DFT results

With RPBE + harmonic transition-state theory on rescaled rev-vdW-DF2 geometries and vibrations, we obtain for outward diffusion of B at the Ru/Si-terminated CsCl-type RuSi(110) surface (1.4 B atoms/nm², from its most stable site up to 2.15 Å deep to that on the surface) (remark: not checked against measurements; a host atom moved far off its site) a log10 of the rate constant in s⁻¹ (200 °C) of 12.7, a log10 of the rate constant in s⁻¹ (300 °C) of 12.7 and a log10 of the rate constant in s⁻¹ (400 °C) of 12.7.
With B3LYP-D4/C-PCM, we obtain for the second intermediate in the aqueous cleavage of the Si-N bond of Si(NH2)2-NH in the ring Si(NH2)2NH(SiH2NH) (a cluster model of silicon nitride) by HF2⁻ (3 further explicit waters, etchant at 1 mol/L, associative path; at this point: adduct) a Si-N distance (bond to the leaving group) of 2.206 Å, a Si-F distance (new bond) of 1.688 Å and an angle between the new bond and the bond to the leaving group of 173 degrees.
Calculations on a Zn atom (neighbours O at 1.85, 1.93, 2.00 and 2.11 Å; nearest metal Ga at 2.74 Å; 2.32 Å from the defect) at interstitial H (charge +1; as a hydroxyl; nearest metals Zn at 2.3 Å, In at 2.5 Å, In at 2.6 Å, Ga at 2.8 Å and Zn at 3.0 Å) in InGaZnO4 (amorphous) with r2SCAN meta-GGA (remark: such values missed their lab check; a learned potential made the glass; the sign means little, as η is near 1) yield a quadrupole coupling C_Q of ⁶⁷Zn of 31.7 MHz and a field-gradient asymmetry η of 0.97.
With r2SCAN meta-GGA, we obtain for GaN (hexagonal, P63mc) with 6.25% Si occupancy on the N site (2.7×10²¹ cm⁻³) (periodic array of neutral dopants, at the undoped r2SCAN lattice, no spin-orbit coupling) (remark: not checked against measurements; the valence band edge is ill-defined) a calculated mean energy of the second-lowest minority-spin impurity band in the gap (above the valence band edge) of 0.92 eV, a calculated bottom of the second-lowest minority-spin impurity band in the gap (above the valence band edge) of 0.67 eV, a calculated top of the second-lowest minority-spin impurity band in the gap (above the valence band edge) of 2.09 eV, a filling of the second-lowest minority-spin impurity band in the gap of 84 %, a share on Si of the second-lowest minority-spin impurity band in the gap of 23 % and a share on Si's neighbors of the second-lowest minority-spin impurity band in the gap of 30 %.
With r2SCAN + T-matrix and Boltzmann transport, we obtain for a lanthanum substitutional on germanium in zinc-blende Ge0.5Si0.5 (ordered model, charge -1, La relaxed off the site, like an interstitial beside a vacancy, no free-carrier scattering) (remark: this method missed its lab check on dopants that give free carriers; rough, as it's largely extrapolated to long waves; the real, disordered material conducts heat much less well; rough, as an atom is too loosely held to be harmonic) a lattice thermal conductivity at 300 K (1e21 defects/cm³) of 6.51 W/(m K).
Calculations on rupture of the silicon–oxygen bond of the low-k organosilicate model compound Si(CH3)2F-OSiH3 by the OH⁻ anion in an aqueous medium (3 further explicit waters, etchant at 1 mol/L, associative path) with PBE0-D3(BJ)/SMD//B3LYP-D4 (remark: this method missed its lab check) yield a Gibbs energy of the reactant complex relative to the separated reactants (25 °C) of 38.4 kJ/mol, a Gibbs energy of the first transition state relative to the separated reactants (Si-O forms, 25 °C) of 54.2 kJ/mol, a Gibbs energy of the intermediate relative to the separated reactants (adduct, 25 °C) of 30.4 kJ/mol, a Gibbs energy of the second transition state relative to the separated reactants (Si-O breaks, 25 °C) of 36.4 kJ/mol and a Gibbs energy of the product complex relative to the separated reactants (25 °C) of -5.7 kJ/mol.
With transition-state theory on rev-vdW-DF2//r2SCAN+rVV10 (no better than guessing on published processes), we obtain for the initial uptake of tricarbonyl(trimethylenemethane)ruthenium after the inhibitor butylphosphonic acid (100 Pa; a layer with a one-molecule gap in each cell wherever it stays) on clean Ru(0001) versus hydroxylated monoclinic ZrO2(-111) with bridging OH at 4.5 per nm² (precursor at 10 Pa) (remark: this method missed its lab check on sticking probabilities; first steps on ideal surfaces, not a film's selectivity; this approach missed its lab check on selectivity; uptake on Ru(0001) is rough; uptake on ZrO2 is rough) a log10 of the uptake rate on Ru(0001) over that on ZrO2 (150 °C) of 0.1 and a log10 of the uptake rate on Ru(0001) over that on ZrO2 (250 °C) of -0.1.
With HSE06 + transition-state theory with a kT/h prefactor, we obtain for an O₂Si-back-bonded Si dangling bond near the SiO2/Si(110) interface (1.4 Å into the amorphous SiO2 from interface 1, total charge 0, reaction: Si-H + HF → Si-F + H2) (remark: one path at one site in one model; the products have a lower arrangement; not checked against measurements) a log10 of the zero-point-corrected reverse rate per second (at 125 °C) of -12.8 and a log10 of the zero-point-corrected reverse rate per second (at 400 °C) of -2.1.
With r2SCAN+rVV10, we obtain for the 180° domain wall parallel to (11-20) in ZnO (wurtzite, P6_3mc) (the armchair inversion boundary, at +5% biaxial strain across the polar axis) (remark: not checked against measurements) a wall energy of 129.5 mJ/m², a barrier for the whole wall to move one step of 47.6 mJ/m², a field that removes the barrier for the whole wall to move at 0 K of 6.5 MV/cm and a change in polarization across the wall of 122.4 μC/cm².
With HISS, we obtain for V_O in a-In-Ga-Zn-O (In:Ga:Zn = 5:1:6) (mean over sites) (remark: a learned potential made the glass; leaves out levels buried in the valence band, so may be too shallow; some of its traps are shallow in r2SCAN, and may ionise in a larger cell) a filled Kohn-Sham defect level relative to the conduction band minimum (charge 0) of -1.46 eV.
Calculations on Si–N bond cleavage by aqueous H2F3⁻ in the silicon nitride cluster model Si(NHSiH3)2F-NHSiH3 (3 further explicit waters, etchant at 1 mol/L, associative path) with r2SCAN-D4/SMD//B3LYP-D4 (remark: this method missed its lab check; ωB97M-V's Si-N barriers are far below those from measured etch rates) yield a Gibbs energy barrier at 25 °C (largest rise from the reactants or any minimum reached first) of 33.2 kJ/mol and a log10 of the Eyring rate per bond in s⁻¹ (25 °C, 1 mol/L of etchant) of 7.0.
Calculations on the P42/mnm phase of SnO2 containing 1.1×10²¹ niobium atoms per cm³ in place of 4.17% of its tin atoms (periodic array of neutral dopants, at the undoped r2SCAN lattice, site symmetry mmm) with r2SCAN meta-GGA (remark: not checked against measurements) yield a mean nearest-neighbor distance of Nb of 2.039 Å, a shortest nearest-neighbor distance of Nb of 2.022 Å, a longest nearest-neighbor distance of Nb of 2.047 Å, a displacement of Nb from the lattice site of 0.00 Å, a magnetic moment per dopant of 0.83 μB and a mean nearest-neighbor distance of the replaced atom in the undoped host of 2.064 Å.
With RPBE//rev-vdW-DF2, we obtain for the surface reaction AlBr2* → AlBr* + Br* on the Al-terminated γ-TiAl(110) surface (remark: this method puts whole depositions too far uphill) a reaction energy (each species adsorbed separately) of 0.18 eV.
Calculations on the reaction [C5H7O2]* + MoO2Cl2 → Cl* + [C5H7O2]MoO2Cl* at a full inhibitor layer of acetylacetone (enol) (bound by Hacac → C5H7O2* + ½ H2; 2.7 per nm²) on bare Co(0001) slab (1.47 nm² cell) with r2SCAN+rVV10 (remark: not checked against measurements; a structure isn't fully relaxed; from a constrained structure, not a true saddle; the adsorbed precursor is ionized, so this holds only at about one per cell) yield an activation barrier (from the adsorbed state) of 0.71 eV.
With rev-vdW-DF2, we obtain for the band of the antisymmetric Si-H stretch of SiH2 bonded to I and N (one mode per cell) at the reacting site after the step N-H* + SiH2I2 → N-SiH2I* + HI on β-Si3N4(0001) surface terminated with 6.0 NH2 and 6.0 NH per nm² (1.5 nm² cell) (remark: such values missed their lab check in r2SCAN+rVV10; the product may have lower forms) a harmonic wavenumber of 2170 cm-1.
With HISS, we obtain for extra H atom at an interstitial site near the amorphous SiO2/amorphous InGaZnO4 interface (1.9 Å into the amorphous InGaZnO4 from interface 2, bonded to 1 O at charge +1, bonded to 1 Zn at charge -1, Fermi level at the VBM of amorphous InGaZnO4, against H2 molecules) (remark: one site in one model; not checked against measurements) a formation energy (charge +1) of -3.68 eV and a formation energy (charge -1) of 4.17 eV.
With r2SCAN on r2SCAN+rVV10 geometries, we obtain for an N atom (bonded to N, and to 2 Rh of the surface) of intact adsorbed N2O on bare Rh(111) (coverage 1.01 per nm²) (remark: at best metastable, as a reacted form is lower) a Bader charge of N (ground state) of -0.42 e, a Bader charge of N (with the core hole, counting its charge) of -0.63 e and an adsorbate's gain of Bader electrons with the core hole (which overstates the charge transfer) of 0.98.
Calculations on the band of the O-H stretch of hydrogen-bonded OH bonded to two Hf (one mode per cell) at the reacting site after the step O-H* + SiMe3Cl → O-SiMe3* + HCl on hydroxylated (-111) surface of monoclinic HfO2 with 2.3 terminal OH/nm² and 2.3 bridging OH/nm² (1.3 nm² cell) with rev-vdW-DF2 (remark: such values missed their lab check in r2SCAN+rVV10; the product may have lower forms) yield a harmonic wavenumber of 3284 cm-1.
With r2SCAN meta-GGA, we obtain for O at 28.1 atoms per nm² sandwiched between hcp Ru(0001) leads (listed from the bottom up, close-packed rows parallel) (remark: an idealized interface; a lower structure may exist) a net Bader charge per area of the O of -22.0 e/nm².
Calculations on SiH3OC(CF3)(CHC(CF3)(O)) adsorbed on Ir(211) with r2SCAN+rVV10//rev-vdW-DF2 (remark: the same calculation in rev-vdW-DF2 missed its lab check on binding energies; some starts fell apart, so it may be short-lived) yield a harmonic free energy of adsorption at 10 Pa (200 °C) of -1.77 eV, a harmonic free energy of adsorption at 10 Pa (300 °C) of -1.46 eV and a harmonic free energy of adsorption at 10 Pa (400 °C) of -1.14 eV.
Calculations on H elimination from adsorbed cyclo[CH(SiH2)CHCHCHCH] to adsorbed cyclo[CH(SiH)CHCHCHCH] plus adsorbed H on the Si-terminated TaSi2(10-12) surface with harmonic transition-state theory on RPBE//rev-vdW-DF2 yield a log10 of the forward rate constant in s⁻¹ (200 °C) of 5.1, a log10 of the forward rate constant in s⁻¹ (300 °C) of 6.6, a log10 of the forward rate constant in s⁻¹ (400 °C) of 7.6 and a log10 of the backward rate constant in s⁻¹ (300 °C, per site at unit coverages) of 5.5.
Calculations on the gas-phase dissociative ionization e⁻ + Ta(NMe2)3 → Ta(NMe2)2⁺ + NMe2 + 2 e⁻ with r2SCAN-D4//ωB97X-D3(BJ) (remark: not checked against measurements; a ground state's spin is unsure) yield a thermochemical threshold energy at 0 K of 9.11 eV.
With PBEsol ΔSCF on r2SCAN+rVV10 geometries, we obtain for an O atom (bonded to C and Si, and to Si of the surface; O-C 1.44 Å, O-Si 1.92 Å, O-surface Si 1.75 Å) of intact adsorbed Si(nPr)(OMe)3 on dried a-SiO2 slab with a free OH coverage of 1.4 nm⁻² and strained Si exposed at the surface (coverage 0.69 per nm²) (remark: its lab check passed, but had no case like this; one small patch, and a learned potential made the glass; the surface is metastable, as it has a lower form) a core-level O 1s binding energy (from the vacuum level of the adsorbate-free surface, calibrated to one measured line) of 539.48 eV and a core-level O 1s binding-energy shift (relative to the substrate's own line) of 1.31 eV.
With rev-vdW-DF2, we obtain for adsorbed AlH2(Me-amd) on the mixed Al/Sc-terminated Al3Sc(111) surface (Me-amd: N,N'-dimethylacetamidinate) (remark: some starts fell apart, so it may be short-lived) a zero-point energy change on adsorption of 0 eV, a net Bader charge on the adsorbate of -1.77 e, a work function change on adsorption (one adsorbate per 1.16 nm²) of -0.47 eV and a highest harmonic wavenumber of the adsorbate of 3023 cm-1.
With PBEsol ΔSCF on r2SCAN+rVV10 geometries, we obtain for an O atom (bonded to 2 H, and to Mo of the surface) of intact adsorbed H2O on O-covered Mo(110) (0.50 ML, threefold sites, 2×1) (coverage 0.89 per nm²) a core-level O 1s binding energy (from the Fermi level, calibrated to one measured line) of 533.81 eV.
Calculations on an O atom (neighbours Ga at 1.90 Å (which has 5 O), In at 2.01 Å (5 O), In at 2.07 Å (6 O)) in amorphous In-Ga-Zn oxide (In:Ga:Zn = 4:1:1) (defect-free, quenched sample 3) with LAK ΔSCF on r2SCAN geometries (remark: not checked against measurements; a learned potential made the glass) yield a core-level O 1s binding-energy shift (relative to its element's mean in the defect-free film) of 0.20 eV.
With r2SCAN+rVV10, we obtain for SiH3(NMe2) adsorbed on bare rutile SnO2(110) (coverage 0.78 per nm², reacted: split into SiC2H8N (on O) and H (on O), 1 Si-H bond opened) (remark: not checked against measurements; electrons probably enter the slab's conduction band, so it's sensitive to the cell and method; depends on the slab's thickness; other products may be lower) a reactive adsorption energy from the gas (negative if exothermic) of -3.56 eV.
Calculations on the surface dissociation step AlClF* + * → AlCl* + F* on Al/Rh-terminated RhAl(110) with optB88-vdW//rev-vdW-DF2 (remark: this method puts whole depositions too far uphill) yield a reaction energy (each species adsorbed separately) of 0.66 eV.
Calculations on magnesium- and zirconium-codoped wurtzite GaN, with 4.17% and 4.17% of cation sites occupied, respectively (stress-free, one quasi-random Ga44Mg2Zr2N48 cell) with r2SCAN+rVV10 yield a mean Born effective charge of Ga (perpendicular to c) of 2.65 e, a mean Born effective charge of Ga (along c) of 2.78 e, a mean Born effective charge of Mg (perpendicular to c) of 1.88 e, a mean Born effective charge of Mg (along c) of 1.98 e, a mean Born effective charge of Zr (perpendicular to c) of 3.70 e and a mean Born effective charge of Zr (along c) of 4.20 e.
With r2SCAN meta-GGA, we obtain for layered hexagonal (held flat) Al0.67Sc0.33N with Gd on 4.17% of the cation sites (stress-free, one quasi-random Al30Sc16Gd2N48 cell) (remark: not checked against measurements) an energy relative to the wurtzite phase of 106.7 meV per formula unit.
Calculations on the reaction GaCH3(g) + H* → GaH(CH3)* (insertion in a surface bond) at a surface N atom on GaN(000-1) with adsorbed H (H on three top atoms in four, 1.05 nm² cell) with transition-state theory on RPBE//r2SCAN+rVV10 (remark: not checked against measurements) yield a log10 of the rate of crossing the barrier in s⁻¹ (from the gas at 1 Torr, per free site, 700 °C) of -0.8, a log10 of the rate of crossing the barrier in s⁻¹ (from the gas at 1 Torr, per free site, 900 °C) of -0.2, a log10 of the rate of crossing the barrier in s⁻¹ (from the gas at 1 Torr, per free site, 1100 °C) of 0.3, a log10 of the rate constant of crossing the barrier in s⁻¹ (from the adsorbed state, 700 °C) of 8.1, a log10 of the rate constant of crossing the barrier in s⁻¹ (from the adsorbed state, 900 °C) of 9.0 and a log10 of the rate constant of crossing the barrier in s⁻¹ (from the adsorbed state, 1100 °C) of 9.6.
Calculations on one magnesium atom substituting for silicon in the uppermost plane of the silicon-terminated (112) face of tetragonal MoSi2 with BEEF-vdW on rescaled rev-vdW-DF2 geometries (remark: the same calculation in rev-vdW-DF2 missed its lab check on pure metals) yield a substitution energy (Mg taken from solid Mg, Si returned to solid Si) of -0.27 eV and a segregation energy (from the like site 4.4 Å deep, negative if this site is favored) of -1.75 eV.